compound & space group & case & method & remark & highest phonon wavenumber at q = 0 (without LO–TO splitting) [cm^-1] \\
\hline
TiTaSi$_2$ & P$\bar{6}$m2 & -1.2% uniaxial strain along [001] & MACE-MPA-0 (machine-learned potential) & without LO-TO splitting & 233 \\